Computed values

formula; symmetry; case; theory; remark; result
SiCl3 adsorbed on Si-terminated Mo3Si(110) precovered with 8.9 C per nm²; -; 1.35 nm² cell; RPBE//rev-vdW-DF2; "the same calculation in rev-vdW-DF2 missed its lab check on clean surfaces; the surface itself rearranges; an adsorbed state may be short-lived; may include a further rebuilding of the surface"; "formation energy (against HCl(g), SiH4(g) and H2(g)) -2.40 eV; change in adsorption energy from the clean surface (positive if weaker) 0.16 eV"
single Si vacancy in the near-interface region of Si3N4 on (111)-oriented Si; -; 3.7 Å into the Si from interface 1, at a site bonded to 4 Si, Fermi level at the VBM of Si, against Si; HISS; "one site in one model; not checked against measurements"; formation energy (charge +2) 2.27 eV
OH adsorbed on Mo(321) precovered with 1.2 C6H6 per nm²; -; 1.67 nm² cell; rev-vdW-DF2; this method missed its lab check on clean surfaces; formation energy (against H2O(g) and H2(g)) -1.73 eV
Mo(N(CH3)2)3 adsorbed on Mo/Si-terminated tetragonal MoSi2(110); -; -; r2SCAN+rVV10//rev-vdW-DF2; the same calculation in rev-vdW-DF2 missed its lab check; formation energy (against Mo(s), CH4(g), NH3(g) and H2(g)) 4.10 eV
adsorbed CH2C(CH2)NCHC on the Si-terminated (111) surface of NiSi2 at a preadsorbed Si coverage of 15.6 atoms nm⁻²; -; 1.15 nm² cell; optB88-vdW//rev-vdW-DF2; "the same calculation in rev-vdW-DF2 missed its lab check on clean surfaces; the surface itself rearranges"; "formation energy (against CH4(g), NH3(g) and H2(g)) 6.39 eV; change in adsorption energy from the clean surface (positive if weaker) 0.42 eV"
interstitial oxygen near the interface between amorphous Al2O3 and bixbyite In2O3(001); -; 0.4 Å into the amorphous Al2O3 from interface 2, bonded to 2 Al + 1 In at charge +2, bonded to 4 Al at charge -2, Fermi level at the VBM of bixbyite In2O3, against O2 molecules; r2SCAN; "one site in one model; the defect moves or rebonds away from this site; its depth differs with its charge; not checked against measurements"; "formation energy (charge +1) 0.73 eV; formation energy (charge -1) 2.61 eV"
near-interface N interstitial in Si4O5N2/Si(001); -; 1.5 Å into the Si from interface 2, bonded to 3 Si at charge +1, bonded to 2 Si at charge -1, Fermi level at the VBM of Si, against N2 molecules; r2SCAN; "one site in one model; includes a wider rearrangement of the stack; its rebonding leaves an atom further out short of a bond; not checked against measurements"; formation energy (charge 0) -0.15 eV
Ga vacancy near the GaN(1-100)/SiO2 interface; -; 0.6 Å into the GaN from interface 2, at a site bonded to 3 N + 1 O, Fermi level at the VBM of GaN, against α-Ga; HISS; "one site in one model; includes a wider rearrangement of the stack; the carrier is trapped on other atoms nearby; not converged with the cell's size; a hybrid's energy for a metal is a doubtful reference; not checked against measurements"; "formation energy (charge +2) 2.04 eV; formation energy (charge +1) 3.06 eV"
CHCHCCHCHCHCO adsorbate on Rh(100); -; -; rev-vdW-DF2; this method missed its lab check; formation energy (against CH4(g), H2O(g) and H2(g)) 5.63 eV
RuSi; Pm-3m; neutral Si vacancy, rich limits set by the pure elements or spontaneous vacancies, ignoring other compounds; PBEsol on r2SCAN geometries; not checked against measurements; "formation energy (Ru-rich) 0.00 eV; formation energy (Si-rich) 0.92 eV"
CH3CH2O on the Ir(111) surface at a hexafluoroacetylacetonate precoverage of 1.9 nm⁻²; -; 1.61 nm² cell, hfac: hexafluoroacetylacetonate; rev-vdW-DF2; this method missed its lab check on clean surfaces; formation energy (against CH4(g), H2O(g) and H2(g)) 1.56 eV
Al(hfac)I adsorbed on Al/Cu-terminated η2-CuAl(001) (axes b < c < a); -; hfac: hexafluoroacetylacetonate; rev-vdW-DF2; this method missed its lab check; formation energy (against Al(s), HI(g), H2O(g), CH4(g), HF(g) and H2(g)) 4.22 eV
SiH3SiH2 adsorbed on the Co/Si-terminated (100) surface of CoSi precovered with 0.6 iPr-dad per nm²; -; 1.56 nm² cell, iPr-dad: 1,4-diisopropyl-1,4-diazabutadiene; optB88-vdW//rev-vdW-DF2; the same calculation in rev-vdW-DF2 missed its lab check on clean surfaces; formation energy (against SiH4(g) and H2(g)) -2.33 eV
Al(Me-amd)(CH3) on the Al-terminated NiAl(100) surface; -; Me-amd: N,N'-dimethylacetamidinate; optB88-vdW//rev-vdW-DF2; the same calculation in rev-vdW-DF2 missed its lab check; formation energy (against Al(s), CH4(g), NH3(g) and H2(g)) 0.85 eV
O_i defect in amorphous In-Ga oxide, cation ratio In:Ga = 1:5; -; at a site where it rests at charge 0 as a peroxide ion, with O bonded to Ga at 1.97 Å, Ga at 2.01 Å, and O bonded to Ga at 1.92 Å, Ga at 2.02 Å, Fermi level at the conduction band minimum, against ½O2; r2SCAN; "a learned potential made the glass; not checked against measurements, and a related check on crystals missed; one site in one model; includes a lasting rearrangement of the glass"; formation energy (charge -2) -1.68 eV
CH2C(CH)NCCHN adsorbed on the Co/Si termination of CoSi2(110); -; -; optB88-vdW//rev-vdW-DF2; the same calculation in rev-vdW-DF2 missed its lab check; formation energy (against CH4(g), NH3(g) and H2(g)) 6.27 eV